Simulation summary

crystal, space group, theory, formation enthalpy [eV atom⁻¹]
Hf2ZrN4, Pnma, r2SCAN+rVV10, -1.88
strontium indium oxide (Sr7In3O2), I4/mmm, DFT-r2SCAN, -1.23
intermetallic MoNi8, I4/mmm, DFT-r2SCAN, 0.00
magnesium nickel oxide (MgNi4O6), Cmcm, DFT-r2SCAN, -1.41